Simulation summary

anti-K2NiF4-type Ca$_{4}$As$_{2}$O, electron transport / r²SCAN+SOC / Seebeck coefficient at 900 K and a carrier concentration of 1e+18 cm⁻³ -519 μV K⁻¹ / Seebeck coefficient at 900 K and a carrier concentration of 1e+19 cm⁻³ -323 μV K⁻¹ / Seebeck coefficient at 900 K and a carrier concentration of 1e+20 cm⁻³ -149 μV K⁻¹
orthorhombic Mg$_{2}$GeS$_{4}$ (space group Pnma), p-type conduction / HSE06+SOC / Seebeck coefficient at 900 K and a carrier concentration of 1e+18 cm⁻³ 777 μV K⁻¹ / Seebeck coefficient at 900 K and a carrier concentration of 1e+19 cm⁻³ 578 μV K⁻¹ / Seebeck coefficient at 900 K and a carrier concentration of 1e+20 cm⁻³ 381 μV K⁻¹ / Seebeck coefficient at 900 K and a carrier concentration of 1e+21 cm⁻³ 192 μV K⁻¹
CaP7 (space group P21/c), electrons / r²SCAN+SOC (remark: The undoped crystal's own electrons and holes change the coefficient by 10 μV/K or more up to 10¹⁸ per cm³ at 900 K, and the second set's often at heavier doping and lower temperature too. Those values hang on the gap, and on giving electrons and holes the same relaxation time. r2SCAN usually makes a gap too narrow. HSE06 gives these bands a gap of 1.62 eV) / Seebeck coefficient at 900 K and a carrier concentration of 1e+18 cm⁻³ -648 μV K⁻¹ / Seebeck coefficient at 900 K and a carrier concentration of 1e+19 cm⁻³ -476 μV K⁻¹ / Seebeck coefficient at 900 K and a carrier concentration of 1e+20 cm⁻³ -283 μV K⁻¹ / Seebeck coefficient at 900 K and a carrier concentration of 1e+21 cm⁻³ -116 μV K⁻¹
monoclinic KTbGeS$_{4}$ (space group P2$_{1}$), electron transport / HSE / Seebeck coefficient at 900 K and a carrier concentration of 1e+18 cm⁻³ -706 μV K⁻¹ / Seebeck coefficient at 900 K and a carrier concentration of 1e+19 cm⁻³ -508 μV K⁻¹ / Seebeck coefficient at 900 K and a carrier concentration of 1e+20 cm⁻³ -311 μV K⁻¹ / Seebeck coefficient at 900 K and a carrier concentration of 1e+21 cm⁻³ -121 μV K⁻¹